First-principles data

We ran r2SCAN+rVV10 on Ti3Sn2S3Se7 (#156) (using the Hf3Sn2S3Se7 cell parameters) and found that its mean nearest-neighbour (NN) spacing is 2.594 Å and its ⟨dNN⟩ (Ti site, 6-fold coordination) is 2.553 Å.
When CrFe3Te4 (#215) is calculated with DFT (PBEsol), the ΔEf is 0.16 eV atom⁻¹.
When Mn3Ge (#221) (up-up-down spin configuration) is calculated with r2SCAN+SOC, the density of states N(E) averaged over approximately EF ± 0.2 eV is 0.507 states/eV per atom, the largest atomic spin magnetic moment is 3.395 Bohr magnetons and the maximum absolute local orbital moment is 0.009 Bohr magnetons. Measurements on Mn3Ge (hexagonal, P63/mmc) find an ordered moment of 2 μB (for Mn, neutron diffraction).
When NbCo2 (#194) (uniaxial strain ∥ [0001]: -1.5%) is calculated with hybrid DFT (HSE06), the net magnetic moment μ is 1.58 μB per atom.